Ga2PAs in Cm, neutral Cu interstitial, under -0.75% of biaxial strain in the (11-20) plane ({110} on the underlying cubic axes), 36-atom cell / DFT-PBEsol / maximum displacement of a host atom from its unrelaxed position: 0.079 Å